Simulation summary

Calculations on ZrRuRhGa (F-43m) (+3.38% shear strain between [110] and [001]) with BEEF-vdW yield a density of electronic states g(E) within roughly 0.2 eV on either side of the Fermi level of 0.109 states/eV per atom, an energy relative to the unstrained structure of 4.883 meV/atom and a shear stress τ of 2.967 GPa.
With WC, we obtain for TaPd6Zn (P4/mmm) a density of electronic states g(E) within roughly 0.2 eV on either side of the Fermi level of 0.460 states/eV per atom.
With r²SCAN+SOC, we obtain for TiNbGaAl (Pmmm) (+2% biaxial strain in the (100) plane) a density of electronic states g(E) within roughly 0.2 eV on either side of the Fermi level of 0.507 states/eV per atom, a mean magnitude of the group velocity on the Fermi surface of 5.215 10⁵ m/s, an energy relative to the unstrained structure of 4.366 meV/atom and an average of the two in-plane principal stresses (tension taken as positive) of 2.117 GPa.
With AM05, we obtain for MoPd3 (R-3m) (+6.75% shear strain between [1-100] and [11-20]) a density of electronic states g(E) within roughly 0.2 eV on either side of the Fermi level of 0.989 states/eV per atom and a mean magnitude of the group velocity on the Fermi surface of 3.992 10⁵ m/s.
Calculations on ScGe (Cmcm) (+1.6% biaxial strain in the (001) plane) with HSE yield a density of electronic states g(E) within roughly 0.2 eV on either side of the Fermi level of 0.382 states/eV per atom, a mean magnitude of the group velocity on the Fermi surface of 5.899 10⁵ m/s, an energy relative to the unstrained structure of 6.075 meV/atom and an average of the two in-plane principal stresses (tension taken as positive) of 3.079 GPa.
Calculations on Ga4Pb (I4/m) (on the lattice of Al4Pb) with optB88-vdW yield a density of electronic states g(E) within roughly 0.2 eV on either side of the Fermi level of 0.440 states/eV per atom.
With DFT-LDA, we obtain for GeSi2C2Sn (I-4m2) a density of electronic states g(E) within roughly 0.2 eV on either side of the Fermi level of 0.171 states/eV per atom.
With GGA-PBEsol, we obtain for RuNiZn2 (P4/mmm) (on the lattice of FeNiZn2) a density of electronic states g(E) within roughly 0.2 eV on either side of the Fermi level of 0.835 states/eV per atom and a mean magnitude of the group velocity on the Fermi surface of 3.693 10⁵ m/s.